r2SCAN meta-GGA predicts that Zn3HgSe4 in No. 156 has a calculated E_gap of 0.7 eV.

PBE+D3(BJ) predicts that AlB3N4 in No. 25 (at 2 GPa) has a calculated E_gap of 2.0 eV.

r2SCAN meta-GGA gives Zn2SSe in No. 156 (+0.75% equibiaxial strain in (0001)) a calculated E_gap of 2.1 eV.

HSE06@PBE predicts that Pb2SiGeN4 in No. 156 (+2% equibiaxial strain in (0001)) has a calculated E_gap of 1.3 eV.